{"formula": "gaseous V(OiPr)3", "case": "name: triisopropoxovanadium", "xc": "binary-encounter-Bethe (BEB) theory on Hartree-Fock orbitals with an ωB97M-V threshold", "remark": "not checked against measurements; Hartree-Fock's electronic state may differ from DFT's", "total ionization cross section at an incident electron energy of 8 eV [Å²]": 0.0589, "total ionization cross section at an incident electron energy of 10 eV [Å²]": 0.237, "total ionization cross section at an incident electron energy of 12 eV [Å²]": 0.538, "total ionization cross section at an incident electron energy of 15 eV [Å²]": 2.45, "total ionization cross section at an incident electron energy of 20 eV [Å²]": 8.66, "total ionization cross section at an incident electron energy of 30 eV [Å²]": 18.7}
{"formula": "amorphous SiO2 with 4.1 OH per nm²", "case": "N atom (in a molecule with no bond to the surface; bonded to 2 C and Si) of intact adsorbed SiH(NMe2)3, coverage 0.69 per nm²", "xc": "r²SCAN ΔSCF on r²SCAN+rVV10 geometries", "remark": "not checked against measurements; one small patch, and a learned potential made the glass; the surface is metastable, as it has a lower form", "N 1s XPS chemical shift vs. gas-phase SiH[N(CH3)2]3 (N bonded to 2 C and Si) [eV]": 0.23, "initial-state contribution to the N 1s core-level shift relative to N bonded to 2 C and Si in gas-phase SiH(NMe2)3 [eV]": 0.90, "final-state (screening) part of the N 1s shift (relative to N bonded to 2 C and Si in gaseous SiH(NMe2)3) [eV]": -0.67}
{"formula": "SiFI2* dissociation into SiFI* and I* on the Si-terminated C49-TiSi2(021) surface (a < c < b)", "xc": "r²SCAN+rVV10//rev-vdW-DF2", "remark": "the same calculation in rev-vdW-DF2 missed its lab check; no saddle, as the path falls straight to the products", "maximum energy along the proposed reaction path, relative to the adsorbed reactant [eV]": 0.20}
{"formula": "Si2N2O (disilicon dinitride oxide)", "sg": "Cmc21", "case": "C–vacancy complex (C_N–V_N), charge +3, spin 1/2, about C1 symmetry, nucleus: Si with 1 O at 1.61 Å, 2 N at 1.71 to 1.72 Å and 1 C at 1.81 Å, 1.81 Å from the atom with the most spin", "xc": "hybrid DFT (HSE06)", "N↑ − N↓ in the atom's Voronoi cell [electrons]": 0.009, "s contribution to the site's PAW-sphere spin magnetisation [electrons]": -0.003, "p-orbital spin population in the atom's PAW sphere [electrons]": -0.006, "d-orbital spin population in the atom's PAW sphere [electrons]": 0.005}